DFT results

## HfScGa4 [Pmma], 2 + 2 superlattice
r2SCAN results
mean atomic volume: 17.2 Å³ per atom

## ordered Ba$_{0.5}$Sr$_{0.5}$NiS$_{3}$ [P$\bar{3}$m1], (2,2) superlattice
PBEsol+DMFT results
theoretical band gap: 0.00 eV

## ScGaInAlN4 [Pm], 1 + 1 superlattice
r2SCAN results
mean nearest-neighbour (NN) distance of scandium for a coordination number of 4: 2.101 Å
mean nearest-neighbour (NN) distance of gallium for a coordination number of 4: 1.966 Å

## Zr$_{2}$CoNiGe$_{2}$ [P2$_{1}$/c], (2,2) superlattice
r2SCAN results
mean nearest-neighbour (NN) distance of cobalt for a coordination number of 4: 2.427 Å
mean nearest-neighbour (NN) distance of nickel for a coordination number of 4: 2.443 Å

## Ti$_{2}$ON [P4/mmm]
r2SCAN results
density: 5.430 g cm⁻³
⟨d$_{NN}$⟩: 2.126 Å
a-axis lattice constant: 3.007 Å
c: 4.253 Å
mean nearest-neighbour (NN) distance of nitrogen for a coordination number of 6: 2.126 Å

## ordered Co$_{2}$Zr$_{0.5}$Ti$_{0.5}$Si$_{2}$ [P4/mmm], (1,1) superlattice
BEEF-vdW results
mean atomic volume: 13.2 Å³ per atom

## Sr2Pt6BC [P4mm], 2 + 2 superlattice
HSE06 results
N(E) within ~0.4 eV of E$_{F}$: 0.206 states/eV per atom

## Sn3Pb3SeSTe4 [P1], 2 + 2 superlattice
PET-OMat-S (machine-learned potential) results
bulk modulus B: 31 GPa